PET-OMat-S (machine-learned potential) gives Hf$_{4}$I$_{2}$MgN$_{6}$Zn [No. 139] an enthalpy of formation of -1.16 eV atom⁻¹.

DFT (PBEsol) gives Cd$_{4}$MgPdPtZn [No. 42] (remark: doubtful: it includes the strain energy of another functional's geometry) an enthalpy of formation of -0.22 eV atom⁻¹.

DFT (LDA) gives Li$_{4}$NbO$_{12}$Ta$_{3}$ [No. 146] (remark: doubtful: it includes the strain energy of another functional's geometry) an enthalpy of formation of -3.04 eV atom⁻¹.

LAK gives a sheet of Ge2SSe [P21/m] (1 layer) (remark: doubtful: it includes the strain energy of another functional's geometry) an enthalpy of formation of -0.11 eV atom⁻¹.

PBE+D3(BJ) predicts that SnCdTe2 [R-3m] (remark: doubtful: it includes the strain energy of another functional's geometry) has an enthalpy of formation of -0.29 eV atom⁻¹.

DFT (r2SCAN) gives GeSiSn [No. 8] an enthalpy of formation of 0.08 eV atom⁻¹.

PET-OMat-S (machine-learned potential) predicts that monoclinic WReS2Se2 [No. 6] (remark: doubtful: it includes the strain energy of another functional's geometry) has an enthalpy of formation of -0.44 eV atom⁻¹.

PET-MAD-S 1.6 (machine-learned potential) gives HfSi$_{4}$Ti [No. 22] an enthalpy of formation of -0.48 eV atom⁻¹.

DFT (PBEsol) gives Hg$_{2}$S$_{3}$Zn [No. 44] (remark: doubtful: it includes the strain energy of another functional's geometry) an enthalpy of formation of -0.37 eV atom⁻¹.

DFT (PBE) gives HfZr5N4 [Pm] an enthalpy of formation of -1.45 eV atom⁻¹.

PET-OMat-S (machine-learned potential) predicts that Hg5S2Se2Te [Imm2] has an enthalpy of formation of -0.15 eV atom⁻¹.

rev-vdW-DF2 predicts that Se$_{8}$Sn$_{3}$Ta [No. 12] has an enthalpy of formation of -0.44 eV atom⁻¹.

PET-OMAD-S+D3(BJ) (machine-learned potential) predicts that AsBrZn$_{2}$ [No. 160] has an enthalpy of formation of -0.30 eV atom⁻¹.

PET-MAD-S 1.6 (machine-learned potential) gives AuCuSn$_{2}$ [No. 146] an enthalpy of formation of -0.05 eV atom⁻¹.

MACE-MPA-0 (machine-learned potential) gives AsIn$_{3}$P$_{2}$ [No. 8] an enthalpy of formation of -0.23 eV atom⁻¹.

DFT (LDA) predicts that Sc5AlN6 [P2/m] (remark: doubtful: it includes the strain energy of another functional's geometry) has an enthalpy of formation of -2.21 eV atom⁻¹.

DFT (PBE) gives C$_{2}$MoS$_{2}$W [No. 8] (remark: doubtful: it includes the strain energy of another functional's geometry) an enthalpy of formation of 0.48 eV atom⁻¹.

DFT (PBEsol) predicts that CdPdTiZn [No. 25] has an enthalpy of formation of -0.22 eV atom⁻¹.

DFT (PBEsol) gives P$_{2}$Ta [No. 12] an enthalpy of formation of -0.77 eV atom⁻¹.

PET-OMAD-S (machine-learned potential) predicts that AuNa$_{2}$ [No. 140] has an enthalpy of formation of -0.21 eV atom⁻¹.

DFT (PBE) predicts that Hf$_{3}$Mo$_{2}$N$_{6}$Ti [No. 189] (remark: doubtful: it includes the strain energy of another functional's geometry) has an enthalpy of formation of -1.24 eV atom⁻¹.

DFT (PBE) predicts that As$_{3}$Ga$_{2}$Sc [No. 8] has an enthalpy of formation of -0.46 eV atom⁻¹.

DFT (PBEsol) predicts that Hg$_{5}$S$_{3}$Te$_{6}$Zn$_{4}$ [No. 1] (remark: doubtful: it includes the strain energy of another functional's geometry) has an enthalpy of formation of -0.26 eV atom⁻¹.

DFT (PBEsol) predicts that HfN$_{2}$Ti [No. 59] has an enthalpy of formation of -1.93 eV atom⁻¹.